DFT results

Task: estimate the r²SCAN result for the neutral V_Ta defect in Ta₂MgN₄ [Cmcm] (simulation box of 42 atoms).
Answer: average outward relaxation of the first-neighbor shell around the defect 0.160 Å and max. displacement of host atoms 0.403 Å

Task: estimate the r2SCAN+D3(BJ) result for a neutral Ti-on-I antisite in TiS2I2 [C2/m] (30-atom cell).
Answer: average outward relaxation of the first-neighbor shell around the defect 0.322 Å and max. displacement of host atoms 2.438 Å

Task: estimate the r²SCAN result for the neutral In_Mg defect in InMgBr₃ [Pnma] (simulation box of 40 atoms).
Answer: average outward relaxation of the first-neighbor shell around the defect 0.186 Å and max. displacement of host atoms 0.412 Å

Task: estimate the r²SCAN result for the neutral W_Ru defect in Co₅RuWNb [Pmm2] (simulation box of 32 atoms).
Answer: average outward relaxation of the first-neighbor shell around the defect 0.017 Å and max. displacement of host atoms 0.063 Å

Task: estimate the r²SCAN result for the neutral V_Zn defect in ordered Mg₀.₅Zn₀.₅O [P6₃mc] (simulation box of 32 atoms).
Answer: average outward relaxation of the first-neighbor shell around the defect 0.204 Å and max. displacement of host atoms 0.237 Å

Task: estimate the r²SCAN result for the neutral V_Sc defect in CuScCaS₂Te [Cmcm] (simulation box of 36 atoms).
Answer: average outward relaxation of the first-neighbor shell around the defect 0.219 Å and max. displacement of host atoms 0.385 Å

Task: estimate the r²SCAN result for a neutral Pd-on-Bi antisite in CaPd3Bi [Imma] (30-atom cell).
Answer: average outward relaxation of the first-neighbor shell around the defect -0.019 Å and max. displacement of host atoms 0.241 Å

Q: What does r²SCAN give for the neutral Cd_Zn defect in Zn₂CdRb₂S₄ [C2/m] (simulation box of 36 atoms)?
A: The average outward relaxation of the first-neighbor shell around the defect is 0.161 Å and the max. displacement of host atoms is 0.221 Å.

Q: What does r²SCAN give for a neutral S vacancy (site 3 of 4) in Cd4ZnS4Te [Imm2] (30-atom cell)?
A: The average outward relaxation of the first-neighbor shell around the defect is -0.210 Å and the max. displacement of host atoms is 0.708 Å.

Q: What does r²SCAN give for a neutral S vacancy (next to 3 Mg and 3 Sr) in Sr2MgS3 [P-3m1] (24-atom cell)?
A: The average outward relaxation of the first-neighbor shell around the defect is 0.000 Å and the max. displacement of host atoms is 0.027 Å.

Q: What does r²SCAN give for the neutral Nb_Sn defect in ordered Ta₀.₅Nb₀.₅Sn₂ [I4/mcm] (simulation box of 24 atoms)?
A: The average outward relaxation of the first-neighbor shell around the defect is -0.061 Å and the max. displacement of host atoms is 0.432 Å.

Q: What does r²SCAN give for the neutral Ca_Mg defect in ordered CaMg₀.₅Zn₁.₅ [R3̄m] (simulation box of 24 atoms)?
A: The average outward relaxation of the first-neighbor shell around the defect is 0.105 Å and the max. displacement of host atoms is 0.138 Å.

Q: What does r²SCAN give for a neutral vanadium-on-silicon antisite in V₆SiC₃ [P2₁/m] (simulation box of 40 atoms)?
A: The average outward relaxation of the first-neighbor shell around the defect is 0.019 Å and the max. displacement of host atoms is 0.074 Å.

Task: estimate the HSE result for the neutral Li_Nb defect in NbLi₅O₅ [C2/c] (simulation box of 44 atoms).
Answer: average outward relaxation of the first-neighbor shell around the defect -0.032 Å and max. displacement of host atoms 0.621 Å

Task: estimate the r²SCAN result for a neutral O vacancy (next to 1 Ir) in K2IrO4 [C2/m] (28-atom cell).
Answer: average outward relaxation of the first-neighbor shell around the defect 0.338 Å and max. displacement of host atoms 0.339 Å

Task: estimate the r²SCAN result for the neutral V_Si defect in NiCo₃SiGe [Pmn2₁] (simulation box of 24 atoms).
Answer: average outward relaxation of the first-neighbor shell around the defect -0.186 Å and max. displacement of host atoms 1.784 Å

Task: estimate the GGA-PBEsol result for the neutral V_Al defect in Sn₂Al₃CoY₃ [P31m] (simulation box of 27 atoms).
Answer: average outward relaxation of the first-neighbor shell around the defect -0.007 Å and max. displacement of host atoms 0.196 Å

Task: estimate the GGA-PBEsol result for the neutral V_O defect (4-fold site) in double perovskite NbEuBa₂O₆ [I4/m] (simulation box of 30 atoms) (remark: doubtful: a label or description may not fit the structure that was computed).
Answer: average outward relaxation of the first-neighbor shell around the defect 0.024 Å

Task: estimate the HSE result for the neutral V_O defect (next to 1 Hf and 2 Ti) in ordered Hf₀.₅Ti₀.₅O₂ [Pnc2] (simulation box of 24 atoms).
Answer: average outward relaxation of the first-neighbor shell around the defect 0.050 Å and max. displacement of host atoms 0.254 Å

Task: estimate the r²SCAN result for the neutral V_Cd defect (site 1 of 7) in Cd₇S₂Te₅ [R3m] (simulation box of 42 atoms).
Answer: average outward relaxation of the first-neighbor shell around the defect -0.251 Å and max. displacement of host atoms 0.306 Å

Task: estimate the HSE result for a neutral vanadium-on-scandium antisite in VScO₄ [P2/c] (simulation box of 48 atoms).
Answer: average outward relaxation of the first-neighbor shell around the defect 0.007 Å and max. displacement of host atoms 0.374 Å

Task: estimate the r²SCAN result for a neutral Fe vacancy (4-fold site) in Fe6SiGe2 [P31m] (27-atom cell) (remark: doubtful: the result may have an error that comes from the set-up or the analysis).
Answer: average outward relaxation of the first-neighbor shell around the defect -0.201 Å

Task: estimate the r²SCAN result for the neutral V_Ag defect (site 1 of 4) in Ag₃AsO₄ [P1̄] (simulation box of 32 atoms).
Answer: average outward relaxation of the first-neighbor shell around the defect 0.118 Å and max. displacement of host atoms 0.172 Å

Task: estimate the r²SCAN result for a neutral Ca vacancy in CaRhGeSi2 [I4mm] (25-atom cell).
Answer: average outward relaxation of the first-neighbor shell around the defect -0.036 Å and max. displacement of host atoms 0.132 Å

Q: What does r²SCAN give for the neutral V_Th defect in IrThSi₃ [I4mm] (simulation box of 25 atoms)?
A: The average outward relaxation of the first-neighbor shell around the defect is -0.049 Å and the max. displacement of host atoms is 0.101 Å.

Task: estimate the r²SCAN result for a neutral Si vacancy in PtGaSi [P4/nmm] (24-atom cell).
Answer: average outward relaxation of the first-neighbor shell around the defect 0.077 Å and max. displacement of host atoms 0.112 Å

Task: estimate the r²SCAN result for the neutral Fe_P defect in Fe₃W₂P [P6₃/mmc] (simulation box of 36 atoms).
Answer: average outward relaxation of the first-neighbor shell around the defect 0.039 Å and max. displacement of host atoms 0.048 Å

Task: estimate the r2SCAN+D3(BJ) result for the neutral V_Ga defect (site 4 of 4) in ordered In₀.₅Ga₀.₅Se₀.₇₅Te₀.₂₅ [Pm] (simulation box of 32 atoms).
Answer: average outward relaxation of the first-neighbor shell around the defect -0.562 Å and max. displacement of host atoms 1.686 Å

Task: estimate the r2SCAN+D3(BJ) result for the neutral V_Mo defect (site 1 of 2) in Mo₂TiWS₈ [Pmm2] (simulation box of 24 atoms).
Answer: average outward relaxation of the first-neighbor shell around the defect 0.040 Å and max. displacement of host atoms 0.103 Å

Q: What does r²SCAN give for a neutral Pd vacancy (next to 4 Pd, 1 Ti and 9 Zn) in TiPd2Zn3 [P4mm] (24-atom cell)?
A: The average outward relaxation of the first-neighbor shell around the defect is -0.058 Å and the max. displacement of host atoms is 0.186 Å.

Task: estimate the r²SCAN result for the neutral V_H defect in CdCaPH [P6₃mc] (simulation box of 32 atoms).
Answer: average outward relaxation of the first-neighbor shell around the defect -0.176 Å and max. displacement of host atoms 0.176 Å

Q: What does r²SCAN give for the neutral V_Pt defect (7-fold site) in Cu₂Pt₇Ba₃ [R3̄m] (simulation box of 36 atoms)?
A: The average outward relaxation of the first-neighbor shell around the defect is 0.046 Å and the max. displacement of host atoms is 0.158 Å.